First-principles data

Task: estimate the DFT (LDA) result for InBNSb (space group P3m1) (remark: doubtful: it includes the strain energy of another functional's geometry).
Answer: formation energy 0.17 eV per atom

Task: estimate the MACE-MPA-0 (machine-learned potential) result for Hf₅RhIr₄ (space group P4/mmm).
Answer: formation energy -0.90 eV per atom